[non-SCC DFTB+LJ (tight binding)] C16H30Si2 [P-1], at 1 GPa (remark: doubtful): hole effective mass (harmonic mean over directions) = 8.214 m_0